uncharged aqueous species [B(C2H4NO2)(C2H5NO2)(OH)2], tetrahedral, singlet, ligand bound by 1 amine N and 1 carboxyl O, protonated at amine N; ligand, in any protonation state: glycinate by B3LYP-D4/C-PCM with no outer waters -> B–O(carboxyl) bond length 1.542 angstrom, bond length d(B–N) to the amine donor 1.620 angstrom, B–OH distance 1.424 angstrom